* LaYBr3Cl3 (space group P-6), 1 + 1 superlattice: MACE-MPA-0 (machine-learned potential) bulk modulus 26 GPa